First-principles data

With PBEsol, we obtain for Ti2BAs in Cmcm (on the lattice of Zr2BAs) an electronic density of states near the Fermi level (within about 0.2 eV) of 0.551 states/eV per atom.

With PBEsol, we obtain for BiU2N2 in I4/mmm (+2.4% biaxial strain in the (001) plane, other dimensions held) an electronic density of states near the Fermi level (within about 0.2 eV) of 1.846 states/eV per atom, a spin polarization around the Fermi energy of 95.15 %, a max. atomic spin moment ms of 1.233 Bohr magnetons, an elastic strain energy of 19.05 meV atom⁻¹ and an average of the two in-plane principal stresses (tension taken as positive) of 6.374 GPa.

With PBEsol, we obtain for CdRuBa2N in P4/mmm an electronic density of states near the Fermi level (within about 0.2 eV) of 0.518 states/eV per atom, a modulus of rigidity (Hill average) of 28.75 GPa, a VRH Young's modulus of 74.61 GPa, a c11 of 100.9 GPa, a c12 of 11.50 GPa and a c13 of 31.01 GPa.

With r2SCAN, we obtain for a sheet of CrSe2 (remark: not the ground state) an electronic density of states near the Fermi level (within about 0.2 eV) of 0.608 states/eV per atom, a spin polarization around the Fermi energy of 74.51 % and a max. atomic spin moment ms of 2.639 Bohr magnetons.

With PBEsol, we obtain for AgNiRu2Co2 in Amm2 an electronic density of states near the Fermi level (within about 0.2 eV) of 1.304 states/eV per atom, a spin polarization around the Fermi energy of -21.77 % and a max. atomic spin moment ms of 1.350 Bohr magnetons.

With HSE06, we obtain for PbRuLa3 in Pm-3m (on the lattice of La3RuSn) an electronic density of states near the Fermi level (within about 0.2 eV) of 0.389 states/eV per atom.

Calculations on SnNiPd in P4/nmm with SOGGA yield an electronic density of states near the Fermi level (within about 0.2 eV) of 0.258 states/eV per atom.

With LDA+SOC, we obtain for CoUP2 in P4/nmm an electronic density of states near the Fermi level (within about 0.2 eV) of 1.833 states/eV per atom, a max. atomic spin moment ms of 0.721 Bohr magnetons and a largest single-atom μ_orb (magnitude) of 0.988 Bohr magnetons.

With HSE06, we obtain for MgSn2Sb2 in R-3m (on the lattice of MgSn2As2) an electronic density of states near the Fermi level (within about 0.2 eV) of 0.241 states/eV per atom.

With r2SCAN+SOC, we obtain for GaPd2Ba in Pmmn an electronic density of states near the Fermi level (within about 0.2 eV) of 0.344 states/eV per atom.

Calculations on Al2Pt3Mg3 in Immm (on the lattice of Mg3Pt3Zn2) with r2SCAN yield an electronic density of states near the Fermi level (within about 0.2 eV) of 0.338 states/eV per atom.

With AM05, we obtain for Ti2W3Ta2 in R-3m an electronic density of states near the Fermi level (within about 0.2 eV) of 1.190 states/eV per atom.

Calculations on PtFe2 in P-3m1 (at 20 GPa) with HSE06 yield an electronic density of states near the Fermi level (within about 0.2 eV) of 0.385 states/eV per atom, a spin polarization around the Fermi energy of -39.48 % and a max. atomic spin moment ms of 3.346 Bohr magnetons.

With LDA, we obtain for MnPd5 in Cmmm an electronic density of states near the Fermi level (within about 0.2 eV) of 1.252 states/eV per atom, a spin polarization around the Fermi energy of 20.82 % and a max. atomic spin moment ms of 3.608 Bohr magnetons.

With r2SCAN, we obtain for Fe5SbAs3 in Imm2 (+6.75% shear strain between [001] and [100]) an electronic density of states near the Fermi level (within about 0.2 eV) of 0.623 states/eV per atom, a spin polarization around the Fermi energy of -40.77 %, a max. atomic spin moment ms of 2.880 Bohr magnetons, an elastic strain energy of 8.796 meV atom⁻¹ and a tangential stress of 2.703 GPa.

Calculations on Pt3V2 in Immm (+3% biaxial strain in the (100) plane) with AM05 yield an electronic density of states near the Fermi level (within about 0.2 eV) of 0.859 states/eV per atom.

Calculations on Ni2FeTe4 in C2/m with optB88-vdW yield an electronic density of states near the Fermi level (within about 0.2 eV) of 0.799 states/eV per atom, a spin polarization around the Fermi energy of -16.61 % and a max. atomic spin moment ms of 0.674 Bohr magnetons.

With HISS, we obtain for ScPt5As in P4/mmm (on the lattice of ScPt5P) an electronic density of states near the Fermi level (within about 0.2 eV) of 0.091 states/eV per atom.

Calculations on Cr3Pb2As2O2 in I-4m2 (-3% biaxial strain in the (001) plane) with r2SCAN (remark: doubtful: it relaxed to a cell whose proportions differ from the given one's by over 8%) yield an electronic density of states near the Fermi level (within about 0.2 eV) of 0.415 states/eV per atom, a spin polarization around the Fermi energy of 42.73 %, a max. atomic spin moment ms of 3.398 Bohr magnetons, an elastic strain energy of 13.20 meV atom⁻¹ and an average of the two in-plane principal stresses (tension taken as positive) of -3.964 GPa.

Calculations on Zn3Ir2Y in P6/mmm with OFR2 yield an electronic density of states near the Fermi level (within about 0.2 eV) of 0.901 states/eV per atom.

Calculations on MgCu5 in P-62m with PBEsol yield an electronic density of states near the Fermi level (within about 0.2 eV) of 0.296 states/eV per atom.

Calculations on Cu3V in Fm-3m with PBEsol yield an electronic density of states near the Fermi level (within about 0.2 eV) of 0.547 states/eV per atom, an average Fermi velocity of 2.786 10⁵ m/s, a modulus of rigidity (Hill average) of 59.90 GPa, a VRH Young's modulus of 162.0 GPa, a c11 of 202.8 GPa and a c12 of 172.9 GPa.

Calculations on Ni3Pd3Co2 in Pm with r2SCAN+rVV10 yield an electronic density of states near the Fermi level (within about 0.2 eV) of 0.864 states/eV per atom, a spin polarization around the Fermi energy of -74.08 % and a max. atomic spin moment ms of 2.154 Bohr magnetons.

With HSE12, we obtain for Al3Cu2 in P-3m1 (+0.8% uniaxial strain along [1-100]) an electronic density of states near the Fermi level (within about 0.2 eV) of 0.168 states/eV per atom.